Calculated properties

When Cs2Au2I5Br (Fmm2) is calculated with PBE (remark: doubtful), the mean electron effective mass is 0.24 m_e.
When C5Ta4Zr(010) surface (Immm, orthorhombic) (6.8 Å thick) is calculated with PBE, the mean distance to the nearest neighbour is 2.187 Å, the distance between the film's outermost nuclei is 4.704 Å and the shortest distance between two atoms is 2.082 Å.
We ran revPBE+D3(BJ) on an isolated sheet of CdI2-type H2O2Zn (4 monolayers) and found that its ionization energy is 3.48 eV.
When GaAl5PAs5 (Pm) is calculated with PBE, the volume is 23.1 Å³/atom.
When an isolated sheet of rhombohedral MoS2 (3 monolayers) is calculated with HSE06@PBE (remark: doubtful), the electron affinity is 3.83 eV. As measured, MoS2 (P63/mmc) has an electron affinity of 4 eV.
We ran HSE06+D3(BJ) on the (11-20) surface of CdZnTe2 (R3m) (9.0 Å film) and found that its ionization energy is 5.81 eV.
When marcasite FeTe2 is calculated with PBEsol, the density of states within about 0.4 eV of the Fermi level is 0.380 states/eV per atom.
When LaLuO8Ta2 (P2, monoclinic) is calculated with MACE-MPA-0 (machine-learned potential), the formation energy is -3.43 eV/atom.
We ran RPBE on the neutral Na vacancy (V_Na) in F2HNa (I4/mcm, tetragonal) (periodic cell with 32 atoms) and found that its net spin moment of the cell is 1 μB and its largest spin moment on one atom is 0.087 μB.
We ran HSE03 on Na5Ag3Se4 (P-43m) and found that its theoretical band gap is 1.36 eV.
When As substituting for Si (next to 5 Co and 3 Fe) in Fe3Co3Si2 (R3m) (12.5% As) is calculated with PBE (remark: doubtful), the density of states within about 0.4 eV of the Fermi level is 0.528 states/eV per atom and the spin polarisation near the Fermi level is -17.20 %.
We ran r2SCAN on Al3As3BiGa(11-20) surface (R3m, rhombohedral) (8.3 Å thick) and found that its surface energy is 0.59 J/m2.
When N2SiZn(11-20) surface (P3m1, trigonal) (7.7 Å thick) is calculated with PBE, the electron affinity is 4.15 eV.
We ran PBEsol on the (111) surface of fluorite-type CoSi2 (Fm-3m) (12.3 Å film) and found that its density of states within about 0.2 eV of the Fermi level is 0.520 states/eV per atom.
When Mg6TeSeO12 (R-3) is calculated with MACE-MPA-0+D3(BJ) (machine-learned potential), the shear modulus (Hill average) is 74.22 GPa, the Young's modulus (Hill average) is 189.2 GPa, the elastic constant C11 is 250.4 GPa, the elastic constant C12 is 91.83 GPa, the elastic constant C13 is 88.00 GPa and the elastic constant C33 is 224.0 GPa.
When As substituting for Se (next to 3 Mo) in SnMoSe4 (P-6m2) (1 in 16) is calculated with LDA, the density of states within about 0.4 eV of the Fermi level is 0.358 states/eV per atom.
When an isolated sheet of HfS6TiZr (R3, rhombohedral) (number of layers: 1) is calculated with r2SCAN+D3(BJ), the ionization energy is 6.55 eV.
We ran PBE on a neutral H interstitial in zinc-blende GaN (F-43m) (32-atom cell, Ga-rich) and found that its formation energy is 2.64 eV.
We ran optB88-vdW on a neutral Ti vacancy (site 1 of 2) in TaTi3Se8 (P-3m1) (36-atom cell, from the pure elements) (remark: doubtful: it includes the strain energy of another functional's geometry) and found that its formation energy is 5.43 eV.
We ran PBEsol on Ge4SiSn(11-20) surface (P3m1, trigonal) (film thickness: 6.1 Å, termination: H) and found that its ionization energy is 4.64 eV.
We ran rVV10 on the (100) surface of TaSiAs (P4/nmm) (3.5 Å film) (remark: doubtful: it includes the strain energy of another functional's geometry) and found that its surface energy is 1.49 J/m2.
We ran PBEsol on HfPdSi(010) surface (Pnma, orthorhombic) (7.8 Å thick) (remark: doubtful: it includes the strain energy of another functional's geometry) and found that its surface energy is 2.51 J/m2.
When the (100) surface of InGaAlAs3 (Imm2) (4.1 Å film) is calculated with HSE06@PBE, the ionization energy is 5.53 eV.
We ran HSE06 on β-I2Pt(010) surface (17.0 Å thick) and found that its theoretical band gap is 1.13 eV.
When the (110) surface of InN (F-43m) (8.8 Å film) is calculated with r2SCAN, the mean distance to the nearest neighbour is 2.121 Å, the distance between the film's outermost nuclei is 7.158 Å and the shortest distance between two atoms is 2.063 Å.
We ran PBE on hexagonal antiperovskite Ba3BiN(10-10) surface (6.7 Å thick) and found that its electron affinity is 2.66 eV.
When ScInTa2O8 (Cm) is calculated with r2SCAN, the volume is 12.8 Å³/atom.
We ran PBEsol on an isolated sheet of STeTi (remark: doubtful) and found that its work function is 5.10 eV.
When a substitutional Sn impurity at the Ge site (Sn_Ge) (7-fold site) in Ge3NiPt5Si (Amm2, orthorhombic) (1 in every 9 substituted) is calculated with PBEsol, the substitution energy is 0.33 eV.
When Rh5Ru(100) surface (C2/m, monoclinic) (17.0 Å thick) is calculated with PET-OMat-S (machine-learned potential), the surface energy is 2.40 J/m2.
We ran PBE on Se substituting for F (site 3 of 3) in InBF4 (Pnma) (1 in 16) and found that its mean distance from the doped site to its nearest neighbour is 2.173 Å and its change in volume per atom is 8.433 %.
When L10 PdPt (P4/mmm, tetragonal) is calculated with PBE, the density of states within about 0.2 eV of the Fermi level is 1.772 states/eV per atom and the mean Fermi velocity is 3.426 10⁵ m/s.